Al(CH₃)₂Cl + TiCl₄ → Al(CH₃)Cl₂ + Ti(CH₃)Cl₃ (gas-phase ligand exchange) / ωB97X-D3(BJ) / entropy of activation at 298 K and 1 bar from the separated reactants, singlet pathway: -168.0 J/(mol K) / ΔZPE‡, singlet, vs. separated reactants: 3.2 kJ mol⁻¹
antipolar Pbca phase of Hf₀.₅Zr₀.₅O₂ with 3.12% cation-site La and 1.56% anion-site F substitution, stress-free, one quasi-random Zr16Hf15LaO63F cell / r2SCAN+rVV10 (remark: not checked against measurements) / shortest pseudocubic lattice parameter: 5.038 Å / pseudocubic lattice parameter bpc, with apc ≤ bpc ≤ cpc: 5.090 Å / longest pseudocubic lattice parameter: 5.253 Å
zinc sulphide (F-43m), Zn-site Mg in the core of the 30° Zn-core Shockley partial, Burgers vector 1/6⟨112⟩, line along ⟨110⟩, glide plane (111), core structure: glide set, unreconstructed, one defect per 15.2 Å of line / r2SCAN (remark: this method missed its lab check in Si) / binding energy to the dislocation in charge state 0 (positive = attractive): 0.09 eV
sinoite (disilicon dinitride oxide), migration of the antimony interstitial, path: the lowest for long-range travel along one line, charge -1 / DD-r2SCAN (remark: a rival form or path lies close; not checked against measurements) / migration volume ΔVm = ∂Em/∂P: 8.6 Å³ / strain derivative of the migration barrier for biaxial strain in the (001) plane (tensile positive): -134 meV/% / dE_m/dε (uniaxial stress ∥ [100], tensile ε > 0): 13 meV/%
amorphous InGaZnO₄ capped with amorphous Al₂O₃, Al atom (bonded to 3 O at 1.73 to 1.74 Å and 1 Cl at 2.18 Å; bonded to the added Cl; 3.9 Å into the amorphous Al2O3 from the interface) at an O vacancy with added Cl (charge +1; 2.1 Å into the amorphous Al2O3 from the interface) in a stack / PBEsol ΔSCF on HSE06 geometries (remark: atoms' shifts narrowly missed their lab check; one small model of the interface; includes a wider rearrangement of the stack; the frozen core made Al's shifts 12% off in test molecules) / EB(Al 2p, with defect) − EB(Al 2p, same atom without defect): 0.69 eV / initial-state contribution to the Al 2p core-level shift relative to the same atom without the defect: 0.79 eV / final-state (screening) contribution to the Al 2p binding energy shift relative to the same atom in the defect-free structure: -0.10 eV
a-In–Ga–Zn–O with cation ratio In:Ga:Zn = 1:3:6, O atom (bonded to 1 In, 1 Ga and 2 Zn at 1.94 to 2.20 Å), defect-free, quenched sample 7 / r2SCAN (remark: such values missed their lab check; a learned potential made the glass) / electric quadrupole coupling constant C_Q of the O-17 nucleus: 2.54 MHz / η (EFG): 0.83
single V adatom on Cl-terminated Si(111) (one Cl per surface Si atom) / r2SCAN+rVV10 (remark: a lower site may have been missed; may depend on the cell and k-mesh) / shortest adatom–Cl bond length at the saddle point of the hop with the lowest activation energy: 2.40 Å / height above the topmost atom of the clean surface at the saddle point of the lowest-barrier hop: -0.54 Å / abs(ms) of the adatom from Hirshfeld partitioning, saddle point of the lowest-barrier hop: 3.07 μB
bond-breaking step Si₂H₆* → SiH₃SiH₂* + H* on fluorine-precovered molybdenum (110), 7.1 F nm⁻², 1.12 nm² cell / harmonic transition-state theory on RPBE//rev-vdW-DF2 (remark: the layer rearranges into a higher form than its reference, and a lower one may exist; an adsorbate has partly split; an adsorbed state may be short-lived; it may split as it lands) / log10 of the forward rate constant in s⁻¹ at 200 °C: 11.5 / log10 of the forward rate constant in s⁻¹ at 300 °C: 11.9 / log10 of the forward rate constant in s⁻¹ at 400 °C: 12.1
(2×1)-reconstructed Si₀.₅Ge₀.₅(100) with each dimer atom capped by a single H, surface Si atom (bonded to 2 Ge, and to N of the adsorbate; level with the adsorbate-free surface's top heavy atom) beside intact adsorbed NH, coverage 0.82 per nm² / HSE06 ΔSCF on r2SCAN+rVV10 geometries (remark: one random arrangement of the alloy; at best metastable, as a reacted form is lower; a bond of the surface opens) / Si 2p3/2 binding energy (referenced to the vacuum level of the adsorbate-free surface, calibrated to one measured line): 104.45 eV / silicon 2p3/2 core-electron binding energy shift (ΔCEBE) from the same level in the substrate: 0.45 eV
amorphous In-Ga-Zn oxide (In:Ga:Zn = 2:3:1), O atom (bonded to 2 In and 1 Ga; 2.31 Å from the defect) at an O vacancy with one H 2.5 Å away (charge -1; as H on metal; the missing O was bonded to 2 In, 1 Ga and 1 Zn; the metals nearest to the vacant site are In at 1.6 Å, Ga at 1.7 Å, Zn at 2.3 Å, In at 2.6 Å and In at 3.5 Å) / r2SCAN (remark: not checked against measurements; a learned potential made the glass; metals trap two of the electrons, and in HSE06 such forms are almost never as stable as charge +1; without the cell's charged background, about 0.2 eV higher per unit of positive charge; with the core hole its sign may differ) / O 1s binding energy shift without final-state effects, relative to the O average in the defect-free film: -0.16 eV / ΔEB(O 1s, initial state) with respect to the same site in the defect-free cell: 0.11 eV
a-As₂Se₃, one HF molecule, at one cell's lowest site, centred 2.83 Å from the nearest atom of the undisturbed glass, closest contact H to Se 2.12 Å / r2SCAN+rVV10 (remark: not checked against measurements; a learned potential made the glass) / insertion energy (from the gas phase, negative when bound): -0.52 eV / change in zero-point energy on dissolution: 0.04 eV
BaF₂(111), reaction BaCl* + F* + HCl(g) → BaCl2* + HF(g) at a top Ba atom (originally bonded to 7 F), 1.48 nm² cell / r2SCAN+rVV10 (remark: not checked against measurements) / ligand uptake energy (negative = exothermic): -0.19 eV
dititanium nitride (P4₂/mnm), helium interstitial, under 1 bar of He, if no compound forms / r2SCAN+rVV10 on rescaled r2SCAN geometries (remark: not checked against measurements) / log₁₀ ceq (dissolved He atoms per host atom, T = 100 °C): -48.1 / log₁₀ ceq (dissolved He atoms per host atom, T = 400 °C): -29.2 / log₁₀ ceq (dissolved He atoms per host atom, T = 800 °C): -20.4
monoclinic (P21/c) HfO2 with Y on 12.5% of the cation sites and Mo on 6.25% of the cation sites, stress-free, one quasi-random Hf26Y4Mo2O64 cell / LDA (remark: not checked against measurements) / shortest pseudocubic lattice parameter: 5.077 Å / pseudocubic lattice parameter bpc, with apc ≤ bpc ≤ cpc: 5.167 Å / longest pseudocubic lattice parameter: 5.220 Å
gas-phase reaction Hf(N(CH3)2)4 + C6H5OH → Hf(OC6H5)(N(CH3)2)3 + HN(CH3)2, second reactant: a molecular model of a phenolic hydroxyl; surface modeled: an oxidised carbon mask, or a resist / ωB97M-V//ωB97X-D3(BJ) (remark: not checked against measurements) / ΔH_rxn at 298 K: -79.8 kJ mol⁻¹ / Gibbs free energy of reaction at 100 °C and 1 bar: -77.4 kJ mol⁻¹ / Gibbs free energy of reaction at 200 °C and 1 bar: -76.4 kJ mol⁻¹ / Gibbs free energy of reaction at 300 °C and 1 bar: -75.2 kJ mol⁻¹ / Gibbs free energy of reaction at 400 °C and 1 bar: -74.0 kJ mol⁻¹
CH₃CCH* dissociation into CH₃C* and CH* on the Co/Si-terminated CoSi₂(110) surface / harmonic transition-state theory on optB88-vdW//rev-vdW-DF2 (remark: the same calculation in rev-vdW-DF2 missed its lab check on barriers) / log10 of the forward rate constant in s⁻¹ at 200 °C: -4.3 / log10 of the forward rate constant in s⁻¹ at 300 °C: -1.2 / log10 of the forward rate constant in s⁻¹ at 400 °C: 0.9 / base-10 logarithm of the per-site reverse rate constant in s⁻¹ at 300 °C and unit coverages: 1.1 / log10 of the probability of reaction per surface impingement from the gas at 300 °C: 0.0